Calculated properties

[PET-OMat-S (machine-learned potential)] Hg₂S₃Zn (Cc, No. 9): ΔHf = -0.35 eV atom⁻¹
[PET-OMat-S (machine-learned potential)] AlAuTa (P4/nmm, No. 129): ΔHf = -0.26 eV atom⁻¹
[r2SCAN+D3(BJ)-ATM] Y2InCu3O6 (C2/m): ΔHf = -2.16 eV atom⁻¹
[r2SCAN] Ag2Zn2AlGaS6 (P1): ΔHf = -0.84 eV atom⁻¹
[r2SCAN+rVV10] CrMo₂O₆Ta (R3, No. 146) (remark: doubtful): ΔHf = -2.10 eV atom⁻¹
[vdW-DF2] HfMn₄Zn (F4̄3m, No. 216): ΔHf = -0.08 eV atom⁻¹
[RPA@r2SCAN] AlKS₂ (I4̄m2, No. 119): ΔHf = -1.59 eV atom⁻¹
[SOGGA] As₄In₅Sb (I4̄m2, No. 119): ΔHf = -0.11 eV atom⁻¹
[PET-OMat-S (machine-learned potential)] AgAlTe₂ (Pmn2₁, No. 31): ΔHf = -0.30 eV atom⁻¹
[PBEsol] AuCuO₄Rb₂ (Amm2, No. 38): ΔHf = -0.92 eV atom⁻¹
[r2SCAN] Al₃In₅N₈ (Cm, No. 8): ΔHf = -0.59 eV atom⁻¹
[r2SCAN] Al₂Fe₃Ge (P4/mmm, No. 123) (remark: doubtful: it relaxed to a cell whose proportions differ from the given one's by over 8%): ΔHf = 0.00 eV atom⁻¹
[PET-OMAD-S (machine-learned potential)] AgPd (Pmmn, No. 59): ΔHf = -0.02 eV atom⁻¹
[HSE06] Al2In2PAs3 (C2/m): ΔHf = -0.15 eV atom⁻¹
[PET-MAD-S 1.6 (machine-learned potential)] GeSnTe₃ (P3̄1m, No. 162) (remark: doubtful: it includes the strain energy of another functional's geometry): ΔHf = -0.17 eV atom⁻¹
[PBEsol] AgAuCuZn (Pmmm): ΔHf = -0.10 eV atom⁻¹
[vdW-DF-cx] In₂LiS₂Sb (I4̄m2, No. 119): ΔHf = -0.64 eV atom⁻¹
[r2SCAN] S₄ScZn₃ (Cmmm, No. 65): ΔHf = -1.03 eV atom⁻¹
[RPA@r2SCAN] Li2PdH6 (Fm-3m): ΔHf = -0.16 eV atom⁻¹
[MS1] I₂NiSe₆ (P1̄, No. 2) (remark: doubtful: it includes the strain energy of another functional's geometry): ΔHf = -0.06 eV atom⁻¹
[SOGGA] Ti4Cu (I4/m): ΔHf = 0.00 eV atom⁻¹
[r2SCAN] S₂SeSr₆Te₃ (C2, No. 5) (remark: doubtful: it includes the strain energy of another functional's geometry): ΔHf = -2.18 eV atom⁻¹
[LDA] Y2Sc4In2PN (I4/mmm): ΔHf = -1.08 eV atom⁻¹
[OFR2] MgScZr₂ (Pmm2, No. 25): ΔHf = 0.02 eV atom⁻¹
[PET-OMat-S (machine-learned potential)] AgPt (Pmmn, No. 59): ΔHf = -0.02 eV atom⁻¹
[HSE06] YCr2Ga2C (P4/mmm): ΔHf = -0.27 eV atom⁻¹
[LDA] BaAg2TiF8 (P2/m) (remark: doubtful: it includes the strain energy of another functional's geometry): ΔHf = -2.80 eV atom⁻¹
[mBEEF] Zr2Ir3Cd2 (R-3m): ΔHf = -0.54 eV atom⁻¹
[r2SCAN+rVV10] Ag₄AuNi (P4/mmm, No. 123): ΔHf = 0.09 eV atom⁻¹
[SCAN] TiCuAg (P63/mmc) (remark: doubtful: it includes the strain energy of another functional's geometry): ΔHf = -0.02 eV atom⁻¹
[WC] AlAs₂In₄Sb₃ (Imm2, No. 44) (remark: doubtful: it includes the strain energy of another functional's geometry): ΔHf = -0.14 eV atom⁻¹
[LDA] Ca3Fe2CuO6 (C2/m) (remark: doubtful: it includes the strain energy of another functional's geometry): ΔHf = -2.27 eV atom⁻¹